At the DFT (LDA) level, ZrRhSb in F-43m (+0.5% biaxial strain in the (110) plane) shows a theoretical lowest direct bandgap of 1.930 eV.

According to DFT-PBEsol, Pb₃Sc₄O₉ in R-3 (at the lattice parameters of Ba₃Sc₄O₉) (remark: without LO-TO splitting) has an ω_max(Γ) of 691 cm⁻¹.